Simulation summary

crystal; space group; case; method; remark; electron effective mass [m_e]
chalcopyrite ZnSiAs2; I-42d; +3.6% uniaxial strain along [001]; DFT-HSE06; -; 0.31
MgPb₃S₄; P4/mmm, tetragonal; ε_biax = +1% in the (001) plane; HLE16; -; 0.26
AlBiCu₂Se₄; I4̄2m, tetragonal; -; DFT-r2SCAN; -; 0.66
HgAlInS2Te2; C2; -; DFT-r2SCAN; -; 0.18
Cl₃CuSn; Pm, monoclinic; -; TASK; -; 0.78
Al2GeS; I-42d; at 6 GPa; mBJ; -; 0.33
ilmenite-type O₃SiZn; R3̄, rhombohedral; ε_biax = -1% in the (101̄0) plane; DFT-r2SCAN; -; 0.36
C₂I₄O₂Pt₂; C2/c, monoclinic; ε_biax = -0.75% in the (001) plane; DFT-r2SCAN; doubtful; 1.92